formula	space group	functional	result
SrNi2Rh	Pmmn	DFT-r2SCAN	nearest neighbours (Ni–Rh) 2.41 Å; nearest neighbours (Sr–Ni) 2.95 Å
Ba₂NpSe₄	Pbam	r2SCAN+rVV10	nearest neighbours (Np–Se) 2.76 Å; nearest neighbours (Ba–Se) 3.21 Å